Simulation summary

Crystal	Space group	Functional	Result
Sr₂Au₂Ga₃	C2/m, No. 12	r2SCAN	mean Sr Bader volume 20.7 Å^3; mean Au Bader volume 31.8 Å^3; mean Ga Bader volume 22.4 Å^3
Ca3Co4P4	I-43m	r2SCAN	mean Ca Bader volume 12.7 Å^3; mean Co Bader volume 12.2 Å^3; mean P Bader volume 20.5 Å^3
Ba2InGaO5	Cmc21	r2SCAN	mean Ba Bader volume 22.8 Å^3; mean In Bader volume 12.5 Å^3; mean Ga Bader volume 9.2 Å^3; mean O Bader volume 15.2 Å^3
HgCd₂In₂Br₆	P2/m, No. 10	r2SCAN+rVV10	mean Hg Bader volume 32.1 Å^3; mean Cd Bader volume 17.2 Å^3; mean In Bader volume 26.1 Å^3; mean Br Bader volume 33.4 Å^3
CsNaSe	P4/nmm	r2SCAN+rVV10	mean Cs Bader volume 40.2 Å^3; mean Na Bader volume 10.0 Å^3; mean Se Bader volume 47.9 Å^3
NbV₂Co₉	P4/mmm, No. 123	r2SCAN	mean Nb Bader volume 12.0 Å^3; mean V Bader volume 9.0 Å^3; mean Co Bader volume 11.6 Å^3
Li₂CeYTe₄	P2/m, No. 10	r2SCAN+rVV10	mean Li Bader volume 4.4 Å^3; mean Ce Bader volume 22.2 Å^3; mean Y Bader volume 16.5 Å^3; mean Te Bader volume 47.3 Å^3
LiPd	P6̄m2, No. 187	r2SCAN	mean Li Bader volume 3.4 Å^3; mean Pd Bader volume 24.1 Å^3
TiCoIr₂	P4/mmm, No. 123	r2SCAN	mean Ti Bader volume 8.4 Å^3; mean Co Bader volume 10.7 Å^3; mean Ir Bader volume 17.5 Å^3
Sr₄Pb₃SnTe₈	R3̄m, No. 166	r2SCAN+rVV10	mean Sr Bader volume 20.7 Å^3; mean Pb Bader volume 27.6 Å^3; mean Sn Bader volume 26.6 Å^3; mean Te Bader volume 47.2 Å^3
Ca₂BiH	P4/nmm, No. 129	r2SCAN	mean Ca Bader volume 15.0 Å^3; mean Bi Bader volume 53.8 Å^3; mean H Bader volume 11.1 Å^3
CaMg3Cu	Cmmm	r2SCAN	mean Ca Bader volume 16.8 Å^3; mean Mg Bader volume 17.7 Å^3; mean Cu Bader volume 45.1 Å^3
Ca₂Pt₇GaAs₃	I4̄m2, No. 119	r2SCAN	mean Ca Bader volume 12.9 Å^3; mean Pt Bader volume 20.6 Å^3; mean Ga Bader volume 11.0 Å^3; mean As Bader volume 17.5 Å^3
BiNiCrO₅	P1̄, No. 2	r2SCAN+U	mean Bi Bader volume 19.6 Å^3; mean Ni Bader volume 8.9 Å^3; mean Cr Bader volume 7.7 Å^3; mean O Bader volume 13.6 Å^3
Cs₃Nd₂SmS₆	C2/m, No. 12	r2SCAN+rVV10	mean Cs Bader volume 36.3 Å^3; mean Nd Bader volume 19.4 Å^3; mean Sm Bader volume 18.2 Å^3; mean S Bader volume 33.5 Å^3
Ta4W3Pd	Pmmm	r2SCAN	mean Ta Bader volume 14.6 Å^3; mean W Bader volume 18.9 Å^3; mean Pd Bader volume 18.5 Å^3
MnMo2Se4S2	Cc	r2SCAN+rVV10	mean Mn Bader volume 9.5 Å^3; mean Mo Bader volume 13.8 Å^3; mean Se Bader volume 23.8 Å^3; mean S Bader volume 22.4 Å^3
La₂CuInSe₄	Cmcm, No. 63	r2SCAN+rVV10	mean La Bader volume 21.8 Å^3; mean Cu Bader volume 15.3 Å^3; mean In Bader volume 29.9 Å^3; mean Se Bader volume 34.0 Å^3
Ni₂ScSnO₆	R3, No. 146	r2SCAN+U	mean Ni Bader volume 8.3 Å^3; mean Sc Bader volume 8.5 Å^3; mean Sn Bader volume 10.1 Å^3; mean O Bader volume 12.0 Å^3
Hf₄AlBi₂	I4/mcm, No. 140	r2SCAN	mean Hf Bader volume 18.4 Å^3; mean Al Bader volume 18.8 Å^3; mean Bi Bader volume 34.9 Å^3
CsIn₃F₁₀	Pmma, No. 51	r2SCAN	mean Cs Bader volume 33.6 Å^3; mean In Bader volume 10.8 Å^3; mean F Bader volume 14.8 Å^3
TiVAl₂	P4/mmm, No. 123	r2SCAN	mean Ti Bader volume 12.8 Å^3; mean V Bader volume 14.1 Å^3; mean Al Bader volume 17.3 Å^3
CuBe2GaS4	I-42m	r2SCAN	mean Cu Bader volume 13.3 Å^3; mean Be Bader volume 2.1 Å^3; mean Ga Bader volume 12.0 Å^3; mean S Bader volume 25.5 Å^3
La₂Pt₄AuP₃	P4̄m2, No. 115	r2SCAN	mean La Bader volume 20.0 Å^3; mean Pt Bader volume 20.1 Å^3; mean Au Bader volume 19.8 Å^3; mean P Bader volume 15.8 Å^3
Rb₃TlTh₂S₆	C2/m, No. 12	r2SCAN+rVV10	mean Rb Bader volume 28.6 Å^3; mean Tl Bader volume 31.3 Å^3; mean Th Bader volume 21.6 Å^3; mean S Bader volume 34.2 Å^3
RbCdFeCl₅	C2/c, No. 15	r2SCAN+U+rVV10	mean Rb Bader volume 27.6 Å^3; mean Cd Bader volume 16.1 Å^3; mean Fe Bader volume 13.8 Å^3; mean Cl Bader volume 32.8 Å^3
Hf₂Ru₅InB₂	P4/mbm, No. 127	r2SCAN	mean Hf Bader volume 12.6 Å^3; mean Ru Bader volume 16.5 Å^3; mean In Bader volume 14.9 Å^3; mean B Bader volume 7.7 Å^3
HgPuH2Cl8	P-1	r2SCAN+rVV10	mean Hg Bader volume 19.7 Å^3; mean Pu Bader volume 18.0 Å^3; mean H Bader volume 3.5 Å^3; mean Cl Bader volume 31.6 Å^3
La2Co3RuP4	P-4m2	r2SCAN	mean La Bader volume 18.7 Å^3; mean Co Bader volume 11.9 Å^3; mean Ru Bader volume 16.3 Å^3; mean P Bader volume 16.0 Å^3
SrPt3Cu2	P6/mmm	r2SCAN	mean Sr Bader volume 17.2 Å^3; mean Pt Bader volume 20.9 Å^3; mean Cu Bader volume 12.3 Å^3
FeZnSb₂	P3̄m1, No. 164	r2SCAN	mean Fe Bader volume 13.3 Å^3; mean Zn Bader volume 15.1 Å^3; mean Sb Bader volume 27.1 Å^3
La₃Sn	I4/mmm, No. 139	r2SCAN	mean La Bader volume 29.3 Å^3; mean Sn Bader volume 40.8 Å^3